First-principles data

At the rev-vdW-DF2 level, a neutral Ga antisite on the B site (Ga(B)) in GaBS2 (No. 187) (simulation box of 32 atoms) shows a largest displacement of a host atom of 0.299 Å.
At the DFT (PBE) level, Zr at the Hf position (Zr(Hf)) in HfTi3Si4 (No. 6) (sublattice concentration 1/4) shows a substitution energy E_sub of -0.2 eV.
At the PBE+D3(BJ) level, an ultrathin sheet of HfZr2VSe8 (No. 12) (2 layers thick) shows an electron work function of 5.5 eV.
According to DFT (PBEsol), a neutral Nb antisite on the W site (Nb(W)) in NbWSi4 (No. 65) (simulation box of 36 atoms) has an electronic DOS in a window of about ±0.4 eV centered on the Fermi energy of 0.272 states/eV per atom.
According to PET-OMat-S+D3(BJ) (machine-learned potential), HfSnS2Se2 (No. 6) has a mean atomic volume of 24 Å³ per atom.
At the DFT (PBE) level, the (101) surface of Co2B (I4/mcm) (7.9 Å film) shows an electron work function of 4.4 eV.
At the MACE-MPA-0 (machine-learned potential) level, Al2PAs (No. 160) shows a mean atomic volume of 22 Å³ per atom.
According to DFT (PBE), LiCoO2 (No. 186) has a lattice parameter a of 2.836 Å, a cell length c of 9.508 Å, a ρ_calc of 4.909 g/cm³, an average nearest-neighbor distance ⟨d_NN⟩ of 1.966 Å and a minimum nearest-neighbour distance of 1.930 Å. Experiment gives LiCoO2 (P63mc) a = 2.806, c = 9.52 Å (O2). Experiment gives LiCoO2 (α-NaFeO2 type, R-3m) a density of 5.1 g/cm³ (theoretical (X-ray) density).
At the DFT (PBEsol) level, PdRuIrNiSi8 (No. 10) shows an electronic DOS in a window of about ±0.4 eV centered on the Fermi energy of 0.284 states/eV per atom and a mixing enthalpy with respect to P2/m Ru2IrNiSi8 and P2/m Pd2IrNiSi8 of -14.27 meV atom⁻¹.
At the r2SCAN meta-GGA level, a (1 0 0)-oriented surface of LaNiSi (No. 109) (10.5 Å thick) shows an electron work function of 3.3 eV.
At the MACE-MPA-0 (machine-learned potential) level, La4AlGa3O12 (No. 148) shows an E_f of -3.0 eV atom⁻¹.
At the PBE+D3(BJ) level, Bi at the Se position (Bi(Se)) in NbSSe (No. 187) (sublattice concentration 1/8) shows an electronic DOS in a window of about ±0.4 eV centered on the Fermi energy of 0.621 states/eV per atom.
According to DFT (PBEsol), Pt2CuAl (No. 123) has an electronic DOS in a window of about ±0.4 eV centered on the Fermi energy of 0.214 states/eV per atom.
At the HSE06@PBE level, Zn4Se3S (No. 8) shows a calculated band-gap energy of 2.5 eV.
According to PBE+D3(BJ), an ultrathin sheet of CaFCl (No. 156) (1L) (remark: doubtful) has an electron affinity χ of 2.7 eV.
According to PBE+D3(BJ), an ultrathin sheet of alpha-TiCl3 (3 layers thick) has an electron work function of 5.2 eV.